Task: estimate the RPBE ΔSCF on r²SCAN+rVV10 geometries result for a surface Ru atom (bonded to 9 Ru, and to 2 C and W of the adsorbate; 0.1 Å above the adsorbate-free surface's top heavy atom) beside intact adsorbed W(CO)6 on bare Ru(0001) (coverage 0.99 per nm²) (remark: its lab check passed, but had no case like this; at best metastable, as a reacted form is lower).
Answer: EB(Ru 3d5/2) (EF = 0, calibrated to one experimental line) 279.79 eV and XPS chemical shift of Ru 3d5/2 from the substrate component -0.20 eV